| Formula | Case | Theory | Remark | Thermochemical onset at 0 K [eV] |
|---|---|---|---|---|
| CHF2⁺ + CHF2⁻ channel in electron-impact dissociation of gas-phase CHF2CHF2 | parent molecule: 1,1,2,2-tetrafluoroethane | CCSD(T)//ωB97X-D3(BJ) | not checked against measurements | 12.00 |
| the gas-phase dissociative electron attachment e⁻ + Ir(iPr-amd)(CO) → Ir(CO)⁻ + iPr-amd | iPr-amd: N,N'-diisopropylacetamidinato | ωB97M-V//ωB97X-D3(BJ) | not checked against measurements | 2.71 |